Simulation summary

Formula & Space group & System & Method & Remark & Result & expt. \\
\hline
ReO3-type tungsten(VI) oxide & - & ε_[111] = -2.4%, uniaxial & GW (G₀W₀@PBEsol) & - & computed minimum direct band gap 2.196 eV & unstrained WO3 (P21/c): smallest direct gap 3.5 eV (direct optical gap, photoelectrochemical) \\
NbW3S2Se6 & Cm & (001) in-plane biaxial strain of -0.8% & PBE & doubtful: the average over energy may be far from the value at the Fermi level itself, and can even change the other way & electronic DOS in a window of about ±0.4 eV centered on the Fermi energy 0.270 states/eV per atom & - \\
hafnium zirconium oxide Hf3ZrO8 & Pmm2 & - & PBE & - & D_calc 9.239 g/cc; nearest-neighbor distance averaged over all atoms 2.066 Å & - \\
cesium sodium gold chloride Cs2NaAuCl6 & I4/mmm & - & PBE & - & mean atomic volume 32.6 Å^3/atom & - \\
NbW2MoS8 & P3m1 & - & PET-OMat-S (machine-learned potential) & doubtful: it includes the strain energy of another functional's geometry & ΔEf -0.85 eV atom⁻¹ & - \\
Sn2SSe2Te & P3m1 & (0001) in-plane biaxial strain of +2% & PBE+D3(BJ) & - & lattice strain perpendicular to the (0001) planes -2.455 % & - \\
LiGaSTe & Aem2 & - & PBEsol & - & D_calc 3.993 g/cc; nearest-neighbor distance averaged over all atoms 2.423 Å; unit-cell edge length a 8.464 Å; lattice constant b 8.345 Å; lattice constant c 11.13 Å; Li-site bond length averaged over the 4 nearest neighbours 2.608 Å & - \\
CuPt-type InGaP2 & - & under biaxial strain of +1.5% in the (0001) plane, other dimensions fixed & PBE & - & effective mass of electrons 0.05 m_e & InGaP2 (partially ordered, R3m): electron mass 0.08 m_e (film, from linear shift of interface free-electron to acceptor line in GaAs/InGaP2 heterostructure, magneto-photoluminescence) \\
niobium vanadium silicide NbV2Si6 & C222 & - & PBE & - & electronic DOS in a window of about ±0.2 eV centered on the Fermi energy 0.482 states/eV per atom & - \\
gallium aluminum arsenide GaAl4As5 & R3m & under biaxial strain of +3.6% in the (0001) plane, other dimensions fixed & PBE & - & nearest-neighbor distance averaged over all atoms 2.511 Å; minimum distance from As to its nearest neighbors 2.505 Å; maximum distance from As to its first-shell neighbors 2.561 Å & - \\
ZnCdHg2S2Te2 & P3m1 & (0001) in-plane biaxial strain of -2% & Stillinger-Weber (force field) & - & mean atomic volume 27.2 Å^3/atom & - \\
strontium hafnate & P4/mbm & - & GLLB-SC & - & computed energy band gap 6.80 eV & SrHfO3 (cubic perovskite, Pm-3m): band gap 6.1 eV \\